We ran RPBE//r2SCAN+rVV10 on the reaction N-Zr(C5H5)(NH2)2* + NH3 → N-Zr(NH2)3* + CpH (co-reactant's ligand exchange; following N-H* + ZrCp(NMe2)3 → N-Zr(C5H5)(NMe2)2* + HNMe2 and then N-Zr(C5H5)(NMe2)2* + NH3 → N-Zr(C5H5)(NH2)(NMe2)* + HNMe2 and then N-Zr(C5H5)(NH2)(NMe2)* + NH3 → N-Zr(C5H5)(NH2)2* + HNMe2; the grafted Zr is bonded to one NH of the surface) on β-phase Si3N4(0001) at coverages of 6.0 NH2 nm⁻² and 6.0 NH nm⁻² (cell area 1.50 nm²) (remark: not checked against measurements) and found that its adsorption energy E_ads of the reactant (negative = exothermic) is -0.03 eV, its ΔE_rxn (separated reactants → separated products) is 0.56 eV, its energy of the separated products relative to the separated reactants for the best site identified is 0.69 eV, its reaction energy from isolated reactants to adsorbed products (before desorption) is 0.74 eV and its gaseous product desorption energy is -0.18 eV.
We ran ωB97M-V//r2SCAN+rVV10 with a CCSD(T) cluster correction on the etch step (*O)2SiF2 + H2O(g) → (*O)SiF2(OH) + *OH (H2O breaking the Si-O back bond; once the site has reacted with 2 HF) on bare α-quartz SiO2(0001), closed by siloxane bridges (1.44 nm² supercell) (remark: not checked against measurements) and found that its E_ads before reaction (negative = bound) is -0.31 eV and its reaction energy from the separated reactants to the product is -0.19 eV.
When the ligand transfer O* + Hacnac → O-H* + acnac* (acnac = 4-iminopent-2-en-2-olate), which hands acnac to a top Hf atom (originally bonded to 6 O) on HfO2(-111) (monoclinic phase, bare surface) (1.31 nm² supercell) is calculated with r2SCAN+rVV10 (remark: not checked against measurements), the E_ads before reaction (negative = bound) is -2.22 eV, the reaction energy from the separated reactants to the product is -2.29 eV and the ΔE_rxn (reactants at infinite separation → product, lowest-energy surface found) is -2.60 eV.
When the etch step (*Ge)GeCl3 + HCl(g) → *GeH + GeCl4(g) (HCl breaking the last Ge-Ge back bond) on Ge(111), with one H on each top Ge atom (1.25 nm² cell) is calculated with r2SCAN+rVV10 (remark: not checked against measurements), the adsorption energy E_ads before reaction (negative = exothermic) is -0.24 eV, the ΔE (separated reactants → separated products) is 0.40 eV, the reaction energy from separated reactants to adsorbed products is 0.20 eV and the desorption energy of the gas-phase product is 0.20 eV.
We ran r2SCAN+rVV10 on the reaction H2O → OH* + H* (dissociative adsorption) on Si(100) p(2×2) with buckled dimers and no adsorbates (cell area 1.18 nm²) (remark: not checked against measurements) and found that its adsorption energy E_ads of the reactant (negative = exothermic) is -0.95 eV and its reaction energy referenced to the separated reactants, for the most favorable site found is -2.73 eV.
We ran HSE06-D3(BJ)//r2SCAN+rVV10 on the etch step *GaBr + HBr(g) → *GaBr-Br + H (on 1 N), where Br is shared with Ga (HBr splitting its H-Br bond; once the site has reacted with 1 HBr) on bare (10-10) surface of GaN (cell area 0.99 nm²) (remark: not checked against measurements) and found that its adsorption energy E_ads before reaction (negative = exothermic) is -0.84 eV.
When the reaction H2Se(g) → SeH* + H* (dissociative adsorption; SeH goes to the In atom and H to the P atom) at the two atoms of one dimer (bare In and bare P) on InP(001)-2×4 mixed-dimer surface, clean (cell area 2.77 nm²) is calculated with rev-vdW-DF2//r2SCAN+rVV10 (remark: not checked against measurements), the adsorption energy E_ads of the reactant (negative = exothermic) is -0.52 eV and the reaction energy relative to the separated reactants is -1.24 eV.
When the etch step H2O2(g) → H2O (near the surface, with no covalent bond to it) + O (on a further Si and a further Si), with the surface's Si-Si parted (the first reaction of H2O2 near the Si-Ge back bond of (*Ge)2(*GeH)SiH) on H-covered Si0.5Ge0.5(100) surface (2×1, 1 H on each dimer atom) (near the site: one Ge that starts bonded to Si at 2.39, Si at 2.40, Si at 2.44 and Ge at 2.45 Å, 1.22 nm² cell) is calculated with r2SCAN+rVV10 (remark: not checked against measurements; one random arrangement of the alloy), the adsorption energy E_ads before reaction (negative = exothermic) is -0.31 eV and the reaction energy from separated reactants to product is -5.01 eV.
We ran ωB97M-V//r2SCAN+rVV10 on the reaction GeH4(g) + NH2* → NH(GeH3)* + H2(g) (exchange with a surface group; the molecule's Ge atom gives one of its own H atoms to the leaving group, and takes the surface's) at a surface Al atom on otherwise uncovered (10-10) surface of AlN (neighbouring N capped by H, 1.23 nm² simulation cell) (remark: not checked against measurements; the reference surface relaxed to a lower form; the surface rearranged as it relaxed) and found that its E_ads before reaction (negative = bound) is -0.56 eV, its ΔE_rxn from the separated reactants to the separated products is 0.27 eV, its reaction energy from separated reactants to adsorbed products, before desorption is -0.03 eV and its product desorption energy is 0.29 eV.
We ran RPBE//r2SCAN+rVV10 on the ligand transfer F* + AlCl(CH3)2 → Cl* + AlF(CH3)2, which hands Cl to a top Al atom (originally bonded to 2 O and 2 F; already with 1 Cl in place of as many F) on fluorinated α-Al2O3(0001), with 10.2 F per nm² (1.37 nm² cell) (remark: not checked against measurements; the starting surface has a lower form) and found that its E_ads before reaction (negative = bound) is -0.72 eV and its ΔE_rxn (separated reactants → separated products) is 1.23 eV.